Compound; Symmetry; System; Theory; Distance from O to its farthest first-shell neighbor [Å]; Volumetric strain [%]
O₂Si; Cc, #9; at a pressure of 6 GPa; r2SCAN meta-GGA; 1.620; -16.99
sinoite (N₂OSi₂); -; at a pressure of 8 GPa; GGA-PBEsol; 1.626; -7.226
monoclinic ZrO2; P21/c; at 6 GPa; GGA-PBEsol; 2.200; -3.975